Task: estimate the r2SCAN+rVV10 result for P21/c HfO₂ with 6.25% of the cations replaced by La, charge-balanced by O vacancies at 1.56% site concentration (clamped to the polar phase's (001) plane at +2% biaxial strain, in its own lowest orientation, one quasi-random Hf30La2O63 cell) (remark: not checked against measurements).
Answer: mean static dielectric constant at fixed strain 18.7, clamped static ε⊥ with the long axis and the twofold axis in-plane 21.9, mean electronic dielectric constant 4.54, minimum principal value of the static relative permittivity tensor at fixed strain 15.7, middle eigenvalue of the static dielectric tensor at fixed strain 18.4 and highest principal static relative permittivity at constant strain 22.0

Task: estimate the r2SCAN+rVV10 result for one CO2 molecule in H-free amorphous silicon oxycarbide with 9 at.% C (Si₄₂C₁₀O₆₄ model) (remark: not checked against measurements; the glass is a bond-switching model; for the intact gas, which may also react with the glass).
Answer: solution energy E_sol at the lowest-energy site (gas-phase reference, negative = bound, median over 5 simulation cells) -0.52 eV and energy of solution from the free gas into the most stable site, zero-point energy included (negative if bound, median of 5 simulation cells) -0.50 eV

Q: What does r2SCAN+rVV10 give for the reaction [C3H7O]* + HfCl4 → Cl* + [C3H7O]HfCl3 at a full inhibitor layer of isopropanol (bound by iPrOH → C3H7O* + ½ H2; 4.0 per nm²) on bare W(110) slab (1.48 nm² cell) (remark: not checked against measurements; a higher saddle may lie on the way; an unconfirmed saddle)?
A: The transition-state energy relative to the separated reactants is 0.85 eV and the activation energy from the adsorbed state is 1.22 eV.

Task: estimate the HSE06 result for naldrettite (Pd₂Sb) (r2SCAN structure, axes a < c < b).
Answer: product of bulk resistivity and electron mean free path for current along a, with constant mean free path 26.8 ×10⁻¹⁶ Ω m², b-axis ρ₀λ figure of merit in the constant-mean-free-path approximation 29.4 ×10⁻¹⁶ Ω m², (ρ₀λ)_c, constant mean free path 32.5 ×10⁻¹⁶ Ω m² and ratio λ/⟨σ⟩ of mean free path to direction-averaged conductivity (constant λ) 29.4 ×10⁻¹⁶ Ω m²

Q: What does r²SCAN give for CoSi2 (Fm-3m) (fluorite-type structure, under a constant hydrostatic pressure of 8 GPa, in shear on (001) along [110], other stresses relaxed, stress and strain counted from the hydrostatic state)?
A: The d(Si–Si) (most elongated Si–Si bond, shear strain γ = 0%) is 2.624 Å, the d(Si–Si) (most elongated Si–Si bond, shear strain γ = 1.4%) is 2.640 Å, the d(Si–Si) (most elongated Si–Si bond, shear strain γ = 3.5%) is 2.665 Å, the d(Si–Si) (most elongated Si–Si bond, shear strain γ = 7%) is 2.712 Å and the d(Si–Si) (most elongated Si–Si bond, shear strain γ = 10.5%) is 2.767 Å.

Task: estimate the DLPNO-CCSD(T)/CBS//B3LYP-D4 plus ωB97M-V/SMD solvation result for Si–N bond cleavage by HF at Si(OH)₂-NH in the Si(OH)₂NH(SiH₂NH) ring (silicon nitride cluster model) in aqueous solution (3 further explicit waters, etchant at 1 mol/L, direct path with no adduct) (remark: this method missed its lab check).
Answer: G(reactant complex) − G(separated reactants) at 25 °C 15.9 kJ/mol, Gibbs free energy of the transition state (Si–F formation, Si–N cleavage) relative to the separated reactants at 25 °C 28.6 kJ/mol and G_rel of the product complex (25 °C, reference: infinitely separated reactants) -108.6 kJ/mol

Task: estimate the PBEsol result for Rh_2/θ-TaN(0001) with 1 ML NH occupying the next N sites (lowest form found, unreacted with the surface) (remark: the same calculation in r2SCAN+rVV10 missed its lab check; rests on an intact structure that is metastable against reacting with the surface; an idealized termination).
Answer: energy gain per atom on clustering of isolated adatoms (positive if clustering is favourable) 0.31 eV, adatom detachment energy (one atom, final state an isolated adatom) 0.62 eV, formation energy per atom relative to the bulk metal 3.70 eV and per-atom atomisation energy of the adsorbed cluster into gas-phase atoms, leaving the clean slab 2.98 eV

Task: estimate the rev-vdW-DF2 result for the reaction Ru(acac)3(g) + 9 NH3(g) → Ru(s) + 9 HCN(g) + 6 CO(g) + 39/2 H2(g) (acac: acetylacetonate) (remark: this method missed its lab check, putting depositions too far uphill).
Answer: reaction energy without zero-point or thermal corrections 28.34 eV, ΔG_rxn (200 °C, each gas at 1 bar) 7.37 eV, ΔG_rxn (300 °C, each gas at 1 bar) 4.01 eV and ΔG_rxn (400 °C, each gas at 1 bar) 0.61 eV

Q: What does ωB97M-V//ωB97X-D3(BJ) give for the association complex formed by TiF₄ and Al(C₂H₅)₃ in the gas phase before they exchange ligands to yield Ti(C₂H₅)F₃ and Al(C₂H₅)₂F (singlet) (remark: not checked against measurements)?
A: The enthalpy minus the summed enthalpies of the isolated reactants, all at 298 K is -26.7 kJ/mol.

Q: What does r2SCAN on r2SCAN+rVV10 geometries give for a C atom (bonded to 3 H and N; one of 8 alike) of intact adsorbed Hf(NMe2)4 on amorphous InGaZnO4 with 6.9 OH per nm² (coverage 0.86 per nm²) (remark: one small patch, and a learned potential made the glass; the surface is metastable, as it has a lower form)?
A: The ground-state Bader charge of C is 0.40 e, the Bader charge on C in the core-hole state, including the charge of the hole is -0.75 e, the adsorbate's uptake of Bader electrons in response to core ionisation (overstates the charge transfer) is 0.14 and the range of initial-state C 1s core-level shifts among like atoms (max − min) is 0.65 eV.

Q: What does r²SCAN give for amorphous indium gallium zinc oxide (In:Ga:Zn = 2:1:2 in atomic ratio) with interstitial hydrogen (mean over sites) (remark: a learned potential made the glass; not checked against measurements; the RPA puts such levels lower in energy)?
A: The level depth EC − ε(+1/-1) with charge -1 limited to the hydride form is -1.19 eV.

Task: estimate the RPBE on rescaled rev-vdW-DF2 geometries result for C out-diffusion at the Ir(100) surface (1.7 C atoms/nm², from its most stable site up to 2.15 Å deep to that on the surface) (remark: the real surface reconstructs, unlike this one).
Answer: overall activation barrier Ea (not ZPE-corrected) 0.09 eV

Task: estimate the HISS result for an O vacancy near the interface of amorphous Al2O3 on amorphous InGa3Zn2O8 (6.7 Å into the amorphous InGa3Zn2O8 from interface 2, total charge +1, reaction: H in the O vacancy → the vacancy + H on a nearby anion) (remark: one path at one site in one model; more than one step, with one saddle converged; not checked against measurements).
Answer: forward activation energy 1.66 eV

Task: estimate the r²SCAN result for wurtzite AlN with Ga on 4.17% of the cation sites and Y on 4.17% of the cation sites (stress-free, one quasi-random Al44Ga2Y2N48 cell, single domain) (remark: not checked against measurements).
Answer: piezoelectric tensor component e33 1.50 C/m², piezoelectric tensor component e31 -0.59 C/m², piezoelectric tensor component e15 -0.33 C/m² and effective piezoelectric stress coefficient e31,f of a clamped film -1.05 C/m²

Q: What does r2SCAN+rVV10//rev-vdW-DF2 give for Al(C₂H₅)F(ads) → Al(C₂H₅)(ads) + F(ads) on NiAl(110) with mixed Al/Ni termination (remark: the same calculation in rev-vdW-DF2 missed its lab check; the top lies below the separated reactants or products)?
A: The barrier height from the adsorbed reactant to the transition state is 0.84 eV.

Task: estimate the rev-vdW-DF2 result for adsorbed SiOCH(CH₂N(CH₃)₂)(CH₃) on the Si-terminated NiSi₂(111) surface (remark: this method missed its lab check).
Answer: formation energy against CH₄(g), NH₃(g), H₂O(g), SiH₄(g) and H₂(g) 3.09 eV

Task: estimate the optB88-vdW//rev-vdW-DF2 result for the elementary step W(CO)₆* + * → W(CO)₅* + CO* on tetragonal WSi₂(112) with Si termination (remark: the same calculation in rev-vdW-DF2 missed its lab check; the barrier may be far too high, as the path may not begin at the reactant's lowest pose).
Answer: barrier height from the adsorbed reactant to the transition state 0.37 eV and apparent activation energy relative to the gas-phase reactant -0.48 eV

Task: estimate the ωB97M-V/SMD//B3LYP-D4 result for hydrolysis of SiH₂(GeH₃)–GeH₃ (a cluster mimicking SiGe) at the Si–Ge bond promoted by NH₃(aq) (3 further explicit waters, etchant at 1 mol/L, direct path with no adduct) (remark: this method missed its lab check).
Answer: ΔEel(separated reactants → reactant complex) -26.9 kJ/mol, electronic energy of the first transition state relative to the separated reactants (Si-O forms, Si-Ge breaks and H transfer) 36.1 kJ/mol, electronic energy of the intermediate (bond cleaved, new group on the center) relative to the separated reactants -10.4 kJ/mol, electronic energy of the second transition state (hydrogen transfer) with respect to the isolated reactants 12.3 kJ/mol and relative electronic energy of the product complex (separated reactants set to zero) -74.1 kJ/mol

Q: What does PW6B95-D3(BJ)//ωB97X-D3(BJ) give for the gas-phase oxidative addition Rh(EtCp)(CO) + NH3 → RhH(EtCp)(NH2)(CO) (remark: the same calculation in ωB97M-V missed its lab check on activation energies)?
A: The activation enthalpy at 298 K relative to the separated reactants on the singlet surface is 8.8 kJ/mol.

Task: estimate the r2SCAN+rVV10 result for Ru(EtCp)2 adsorbed on amorphous SiO2 with 2.1 OSiMe3 and 2.1 OH per nm² (coverage 0.69 per nm², intact) (remark: one small patch, and a learned potential made the glass).
Answer: d_min(Ru_ads···H_surf), nonbonded 2.58 Å and maximum change in Ru–C bond length upon adsorption 0.030 Å

Q: What does CCSD(T)//ωB97X-D3(BJ) give for cleavage of the SiH₃–O bond in gas-phase SiH₃O (parent molecule: siloxy radical) (remark: not checked against measurements)?
A: The bond strength (BDE, 0 K) is 4.51 eV.

Task: estimate the DD-PBE0 result for an O vacancy in amorphous In-Ga-Zn oxide (In:Ga:Zn = 2:1:1) (32 sampled sites that can trap electrons, Fermi level at the conduction band minimum) (remark: a learned potential made the glass; not checked against measurements).
Answer: percentage of sites with q = 0 as the lowest-energy charge state 59 % and percentage of sites with q = +2 as the lowest-energy charge state 41 %

Q: What does r2SCAN+rVV10 give for the band of the skeletal bend at N bonded to two C and Hf (mixed with the motion of the slab's own bonds; skeletal bend at Hf bonded to three N and two Si; 2 modes per cell) at the reacting site after the step Hf(NEtMe)4 → Hf(NEtMe)3* + NEtMe* on clean (100) face of silicon with p(2×2)-ordered buckled dimers (1.2 nm² cell) (remark: the product may have lower forms)?
A: The relative contribution of the named vibration to the band is 31 %.

Task: estimate the r2SCAN + Kubo-Greenwood on PBEsol geometries result for Ru randomly substituted for Al in AlRu (Pm3̄m, cubic) (6.1 per 100 lattice sites, or 12% of the Al sites, atoms at rest, averaged over directions) (remark: not checked against measurements; run without spin, though such a defect may be magnetic).
Answer: residual (zero-temperature) resistivity 54.2 μΩ-cm and residual resistivity per unit defect concentration 8.8 μΩ cm per % of sites

Task: estimate the RPBE on rescaled r2SCAN geometries result for a freestanding 0.76-nm-thick (111)-oriented thin film of RuSi (Pm3̄m, cubic) (9 atomic layers, both faces Si-terminated).
Answer: N(EF) 0.523 states/(eV atom)

Task: estimate the HSE06+D3(BJ)//r2SCAN+rVV10 result for Nb_6 on 2D hexagonal BN (monolayer) (lowest form found, unreacted with the surface) (remark: the same calculation in r2SCAN+rVV10 missed its lab check).
Answer: energy gain per atom on clustering of isolated adatoms (positive if clustering is favourable) 3.01 eV, per-atom atomisation energy of the adsorbed cluster into gas-phase atoms, leaving the clean slab 3.92 eV and E_frag (4 + 2 atoms, fragments adsorbed) 4.65 eV

Q: What does ωB97X-D3(BJ) give for the reactant complex of the gas-phase protolysis MoCl5 + H2O2 → Mo(OOH)Cl4 + HCl (doublet)?
A: The relative entropy at 298 K and 1 bar (vs. separated reactants) is -162.6 J/(mol K), the total Hirshfeld charge of the reactant 1 fragment is -0.10 e and the net unpaired spin population on the atoms from the first reactant is 1.00.

Q: What does PBE0-D3(BJ)/SMD//B3LYP-D4 with no outer waters give for the aqueous conversion of [CoF5(OH)]³⁻ (octahedral, quintet) to [CoF5(OH)]³⁻ (octahedral, singlet) (remark: not checked against measurements; a species may have a lower form)?
A: The ΔG° at 25 °C is 43.3 kJ/mol.

Task: estimate the RPBE//rev-vdW-DF2 result for the reaction AlH(CH3)I* → AlH(CH3)* + I* on Al-terminated Al3Ti(110).
Answer: barrier height from the adsorbed reactant to the transition state 0.07 eV and apparent activation energy relative to the gas-phase reactant -1.15 eV

Task: estimate the G0W0@r2SCAN + r2SCAN relaxation energies result for a Si-on-O substitution in wurtzite BeO (P6₃mc, hexagonal) (remark: not converged with the cell's size; an unsure finite-size correction; the host's gap may be too narrow; not checked against measurements).
Answer: trap level Et − Ev (+4/+6) 2.62 eV

Q: What does r²SCAN give for interstitial H near the interface of Al2O3 on GaN(0001) (5.1 Å into the GaN from interface 2, the N face, (000-1), of GaN against Al2O3, bonded to 1 N at charge +1, bonded to 3 Ga at charge -1, Fermi level at the VBM of GaN, against H2 molecules) (remark: one site in one model; not checked against measurements)?
A: The E_f (q = +1) is -0.19 eV, the E_f (q = 0) is 2.90 eV and the E_f (q = -1) is 4.31 eV.

Task: estimate the ωB97X-D3(BJ) result for the gas-phase conversion of Pt(CH₃)₂(CO)₂ to Pt(SiH₃)(CH₃)(CO)₂ via silylation by SiH₄ with release of CH₄.
Answer: entropy of the singlet transition state for step 2 of 2 relative to the separated reactants at 298 K and 1 bar -138.4 J/(mol K) and change in zero-point energy from the free reactants to the transition state of step 2 of 2 on the singlet surface 3.7 kJ/mol